First-principles data

We ran CCSD(T)//ωB97X-D3(BJ) on the gas-phase dissociative ionization e⁻ + InF3(OMe2) → InF3 + Me2O⁺ + 2 e⁻ (remark: not checked against measurements) and found that its minimum energy thermochemically required for the reaction at 0 K is 11.16 eV.